| compound | space group | system | functional | computed band gap [eV] |
|---|---|---|---|---|
| Mg₃S₂Se₄Zn₃ | Cm | ε_[010] = +1%, uniaxial | TASK | 3.7 |
| CLaS | C2/m | - | r²SCAN | 2.0 |